formula & symmetry & system & functional & remark & result \\
\hline
CuAg5 & Cmmm & -3% biaxial strain in the (001) plane & LDA & doubtful: the k-mesh, or the interpolation on it, may be too coarse & density of electronic states g(E) within roughly 0.2 eV on either side of the Fermi level 0.268 states/eV per atom \\
AlCuPt & Imma, no. 74 & at 2.5 GPa & PBEsol & - & density of electronic states g(E) within roughly 0.2 eV on either side of the Fermi level 0.373 states/eV per atom \\
TiRh3 & Pm-3m & +3.6% shear strain between [110] and [001] & LDA & - & density of electronic states g(E) within roughly 0.2 eV on either side of the Fermi level 0.907 states/eV per atom; avg. Fermi velocity v$_F$ 4.112 10⁵ m/s; strain energy E$_s$ 11.04 meV atom⁻¹; shearing stress 7.169 GPa \\
NiTaHf$_2$Si$_4$ & Pmm2, no. 25 & - & MS-PBEl & - & density of electronic states g(E) within roughly 0.2 eV on either side of the Fermi level 0.502 states/eV per atom \\
IrMo$_3$N & Pm$\bar{3}$m, no. 221 & on the lattice of Cr3IrN & LDA (VWN) & - & density of electronic states g(E) within roughly 0.2 eV on either side of the Fermi level 0.661 states/eV per atom \\
PbO$_2$ (lead(IV) oxide) & I4$_1$/amd, no. 141 & +1% biaxial strain in the (100) plane & PBEsol & - & density of electronic states g(E) within roughly 0.2 eV on either side of the Fermi level 0.597 states/eV per atom; strain energy E$_s$ 1.903 meV atom⁻¹; average in-plane normal stress (+ tensile, − compressive) 1.814 GPa \\
antiperovskite tetramanganese nitride & Pm$\bar{3}$m, no. 221 & - & r²SCAN & - & density of electronic states g(E) within roughly 0.2 eV on either side of the Fermi level 0.852 states/eV per atom; spin polarization around the Fermi energy -63.84 %; Hill-averaged shear modulus G$_H$ 53.50 GPa; Young's modulus (Voigt–Reuss–Hill average) 138.6 GPa; second-order elastic constant C$_{11}$ 163.7 GPa; second-order elastic constant C$_{12}$ 87.46 GPa \\
AuNi$_2$Mn$_2$ & P4/mbm, no. 127 & on the lattice of Ti2Ni2Au & HISS & - & density of electronic states g(E) within roughly 0.2 eV on either side of the Fermi level 0.376 states/eV per atom; spin polarization around the Fermi energy -41.47 %; largest atomic spin magnetic moment 4.217 μ_B \\
AgPd$_3$Sc$_2$ & P4mm, no. 99 & +2% biaxial strain in the (001) plane, other dimensions held & PBEsol & - & density of electronic states g(E) within roughly 0.2 eV on either side of the Fermi level 0.609 states/eV per atom; strain energy E$_s$ 10.31 meV atom⁻¹; average in-plane normal stress (+ tensile, − compressive) 4.859 GPa \\
HfPdAg & I4mm & +1% uniaxial strain along [110] & BLYP & - & density of electronic states g(E) within roughly 0.2 eV on either side of the Fermi level 0.398 states/eV per atom; avg. Fermi velocity v$_F$ 5.186 10⁵ m/s \\
SbBTe & R$\bar{3}$m, no. 166 & - & HISS & - & density of electronic states g(E) within roughly 0.2 eV on either side of the Fermi level 0.315 states/eV per atom \\
Ir$_2$Nb$_3$Zr$_3$ & Pmm2, no. 25 & +2.25% shear strain between [100] and [001] & HSE06 & - & density of electronic states g(E) within roughly 0.2 eV on either side of the Fermi level 0.612 states/eV per atom; strain energy E$_s$ 1.023 meV atom⁻¹; shearing stress 0.827 GPa \\
Sc3VRu4 & R-3m & +1.5% biaxial strain in the (0001) plane, other dimensions held & OFR2 & - & density of electronic states g(E) within roughly 0.2 eV on either side of the Fermi level 0.623 states/eV per atom \\
AlAuLa & P$\bar{6}$m2, no. 187 & - & MS-PBEl & - & density of electronic states g(E) within roughly 0.2 eV on either side of the Fermi level 0.934 states/eV per atom; avg. Fermi velocity v$_F$ 3.426 10⁵ m/s \\
Al$_4$In$_2$CdLa & P4/mmm, no. 123 & +3% uniaxial strain along [110], other dimensions held & mBEEF & - & density of electronic states g(E) within roughly 0.2 eV on either side of the Fermi level 0.355 states/eV per atom; strain energy E$_s$ 4.400 meV atom⁻¹; uniaxial stress σ (positive in tension) 2.148 GPa \\
SnTi$_3$ & Pm$\bar{3}$m, no. 221 & +2.4% biaxial strain in the (110) plane, other dimensions held & WC & - & density of electronic states g(E) within roughly 0.2 eV on either side of the Fermi level 1.555 states/eV per atom; avg. Fermi velocity v$_F$ 1.735 10⁵ m/s \\
Cu$_4$AgRu$_2$ & R3m, no. 160 & +2.25% biaxial strain in the (0001) plane & r²SCAN & - & density of electronic states g(E) within roughly 0.2 eV on either side of the Fermi level 0.835 states/eV per atom; strain energy E$_s$ 14.84 meV atom⁻¹; average in-plane normal stress (+ tensile, − compressive) 7.705 GPa \\
Ru5Ir & Amm2 & - & PBEsol & doubtful & density of electronic states g(E) within roughly 0.2 eV on either side of the Fermi level 0.738 states/eV per atom \\
AlNi$_4$Zr$_5$ & P4/m, no. 83 & -0.8% uniaxial strain along [110] & optPBE-vdW & - & density of electronic states g(E) within roughly 0.2 eV on either side of the Fermi level 0.717 states/eV per atom \\
Au$_3$Nb$_4$ & P6/mmm, no. 191 & - & PBEsol & - & density of electronic states g(E) within roughly 0.2 eV on either side of the Fermi level 0.947 states/eV per atom; Hill-averaged shear modulus G$_H$ 74.35 GPa; Young's modulus (Voigt–Reuss–Hill average) 198.6 GPa; second-order elastic constant C$_{11}$ 296.8 GPa; second-order elastic constant C$_{12}$ 188.7 GPa; second-order elastic constant C$_{13}$ 118.9 GPa \\
Ni3Co4Ga & P4/mmm & - & r²SCAN & - & density of electronic states g(E) within roughly 0.2 eV on either side of the Fermi level 0.816 states/eV per atom; spin polarization around the Fermi energy -69.54 %; largest atomic spin magnetic moment 1.867 μ_B \\
Ni$_5$PdPt$_4$ & P4/mmm, no. 123 & - & OFR2 & - & density of electronic states g(E) within roughly 0.2 eV on either side of the Fermi level 1.310 states/eV per atom; spin polarization around the Fermi energy -56.37 %; largest atomic spin magnetic moment 0.780 μ_B \\
AlCo$_6$Ni & P4/mmm, no. 123 & - & LDA & - & density of electronic states g(E) within roughly 0.2 eV on either side of the Fermi level 1.431 states/eV per atom; spin polarization around the Fermi energy -56.22 %; largest atomic spin magnetic moment 1.519 μ_B; E$_{MAE}$ (easy axis > 0) 0.009 meV atom⁻¹; magnetocrystalline anisotropy energy density (positive for an easy axis) 0.139 MJ/m³; orbital magnetic moment μ$_L$ of the most magnetic species 0.065 μ_B \\
Nb$_2$WS$_6$ & P$\bar{6}$m2, no. 187 & - & BEEF-vdW & - & density of electronic states g(E) within roughly 0.2 eV on either side of the Fermi level 0.629 states/eV per atom \\